Within DFT (PBEsol), the V_Na^0 defect in NaCaCoH6 [F-43m] (36-atom host supercell) is found to have a calculated widest band gap in the vicinity of the Fermi level of 1.842 eV and a calculated highest occupied to lowest unoccupied eigenvalue gap of 0.000 eV.
CoCu [R-3m] was studied in EAM (force field), where its mean atomic volume equals 11.5 A^3/atom.
Within DFT (r2SCAN), the Ge_Sn^0 defect (site 2 of 3) in Sn3Ge2 [I-4m2] (30-atom host supercell) is found to have an average outward displacement of the defect's nearest neighbors of -0.132 Å and a displacement d_max of the most displaced host atom of 0.140 Å.
Within DFT (r2SCAN), the (101) surface plane of Ta2W3 [P4/mmm] (12.5 Å slab) is found to have an electron work function of 3.75 eV.
Cu2Sb3 [R-3c] was studied in MACE-MPA-0 (machine-learned potential), where its formation energy equals 0.08 eV per atom.
The (10-11) surface plane of WPd4 [R-3m] (7.1 Å slab) was studied in DFT (r2SCAN), where its E_surf equals 2.01 J/m^2.
The Se_Cl defect (14-fold site) in YH6Cu3O6Cl3 [P-3m1] (substituted fraction x = 1/6) was studied in hybrid DFT (HSE06) (remark: not the ground state), where its calculated highest occupied to lowest unoccupied eigenvalue gap equals 1.183 eV, its net spin magnetic moment per cell equals 6.998 μB and its largest on-site spin moment equals 0.753 μB.
The (11-20) surface plane of Pt2PdNi3 [P3m1] (5.3 Å slab) was studied in WC, where its electronic density of states near the Fermi level (within about 0.2 eV) equals 1.853 states/eV per atom, its spin polarization near the Fermi level equals -66.46 % and its largest on-site spin moment equals 0.966 μB.
Within DFT (r2SCAN), LaY3Co2In2 [Cm] is found to have a formation energy of -0.26 eV per atom.
Rb at the K position in monoclinic KHO [No. 14] (1 of 24 replaced) was studied in DFT (PBEsol), where its substitution energy equals 0.14 eV.
Within DFT (PBEsol), a neutral Pd-on-Ni antisite in PdNiGe [P4/nmm] (24-atom cell, from the pure elements) is found to have a formation energy of 0.15 eV.
The Ni_Co defect (14-fold site) in Hf5ZrCo4 [P4/mmm] (substituted fraction x = 1/16) was studied in DFT (PBEsol), where its electronic density of states near the Fermi level (within about 0.4 eV) equals 0.979 states/eV per atom, its spin polarization near the Fermi level equals -3.85 % and its largest on-site spin moment equals 0.644 μB.
The (101) surface of BeCu2I4 [I-42m] (21.0 Å film) was studied in HISS+SOC, where its EA equals 2.27 eV.
The Si_Ga defect in IrGa4Al [I4/mcm] (substituted fraction x = 1/16) was studied in DFT (r2SCAN) (remark: doubtful), where its electronic density of states near the Fermi level (within about 0.4 eV) equals 0.329 states/eV per atom.
Within DFT (PBEsol), the Cd_Te^0 defect in Cd2HgSTe2 [I-4m2] (30-atom host supercell) is found to have an average outward displacement of the defect's nearest neighbors of -0.073 Å and a displacement d_max of the most displaced host atom of 0.788 Å.
Within DFT (r2SCAN), the (311) surface plane of L12 NbRu3 (4.6 Å slab) is found to have an average distance from each atom to its closest neighbor of 2.545 Å, a slab thickness between the outermost nuclei of 3.122 Å and a closest atom–atom distance of 2.518 Å.